First-principles data

r2SCAN gives an extra Ge atom in amorphous Si2N2O (charge +2, mean over cells' lowest sites) (remark: a learned potential made the glass; the guest binds to a flaw of the glass in some cells) a q_Bader(Ge) of 1.27 e and a total spin moment M_tot of 0.0 μB.

ωB97M-V/SMD//B3LYP-D4 with no outer waters predicts that aqueous [Co(SO4)(OH)(H2O)4] (octahedral, singlet, ligand bound by 1 sulfuryl O; ligand, in any protonation state: sulfate) has a Wiberg bond order from Co to the ligand's sulphuryl O of 0.41, a Wiberg bond order of the Co–hydroxide bond of 0.59, a smallest WBI between Co and a coordinated water molecule of 0.26 and a highest Wiberg bond index (WBI) between Co and a coordinated water molecule of 0.36.

HSE06 + transition-state theory with r2SCAN prefactors predicts that oxygen vacancy (V_O) in amorphous gallium zinc oxide with Ga:Zn = 2:1 (mean across sites) (remark: a learned potential made the glass; not checked against measurements; in r2SCAN it would probably ionise first at most sites; a larger cell would probably lower r2SCAN's barrier at some sites) has a log10(rate/s⁻¹) at T = 100 °C, vacancy migration by the lowest-barrier single hop, charge 0 of -11.1 and a log10(rate/s⁻¹) at T = 400 °C, vacancy migration by the lowest-barrier single hop, charge 0 of 0.0.

HSE06 on r2SCAN geometries predicts that an O atom (bonded to 1 In, 1 Ga and 1 Zn; 2.52 Å from the defect) at an O vacancy (charge +2; the missing O was bonded to 2 In and 1 Ga; nearest metals In at 2.3 Å, Ga at 2.7 Å, In at 2.8 Å, Ga at 3.1 Å and Ga at 3.3 Å) in amorphous indium gallium zinc oxide with an atomic ratio of In:Ga:Zn = 1:4:1 (remark: such values missed their lab check; a learned potential made the glass; the sign means little, as η is near 1) has a NQCC C_Q for ¹⁷O of 4.65 MHz.